| crystal | symmetry | theory | remark | result |
|---|---|---|---|---|
| Na2CrH2F8 | C2/m | r2SCAN+U | - | elastic constant (C44) 17.4 GPa; elastic constant (C55) 25.3 GPa; elastic constant (C66) 19.1 GPa; elastic constant (C15) -3.9 GPa; elastic constant (C25) -3.9 GPa; elastic constant (C35) -0.1 GPa |
| Sc3Ge7 | Cmmm | r²SCAN | - | width of hyperbolic range 0.00 eV; mean interband ε2 from 800 to 2500 nm 55 |
| CuAl | Cm | r²SCAN | - | nearest neighbours (Cu–Al) 2.54 Å |
| SrMg3SnN4 | I41/a | r²SCAN | - | electron density of states mass 0.23 m_e; effective density of conduction states at 300 K 2.8e+18 per cm³; distance to the next conduction band 1.02 eV; hole mass 2.6 m_e; hole density of states mass 8.5 m_e; effective density of valence states at 300 K 6.2e+20 per cm³ |
| RuAc2O5 | I4/m, No. 87 | r²SCAN | - | formation energy -2.79 eV/atom |
| Hf2S3 | R-3 | r²SCAN | - | interband ε2 (0.5 eV) 14; interband ε2 (0.75 eV) 20; interband ε2 (1 eV) 19; interband ε2 (1.25 eV) 16; interband ε2 (1.5 eV) 14; interband ε2 (2 eV) 5.8 |
| Zn3Pd2CoHf3 | P-62m, No. 189 | r²SCAN | - | mean Bader charge (Hf) 1.46 e; mean Bader charge (Co) -1.74 e; mean Bader charge (Pd) -0.98 e; mean Bader charge (Zn) -0.23 e |
| InNi6Sc12 | Im-3, No. 204 | r²SCAN | metallic, and in good metals electrons carry most of the heat | bulk over shear modulus 2.19; longitudinal sound speed 5.35 km/s; transverse sound speed 2.85 km/s; mean sound speed 3.18 km/s; Debye temperature 353 K; minimum lattice thermal conductivity 0.85 W/(m K) |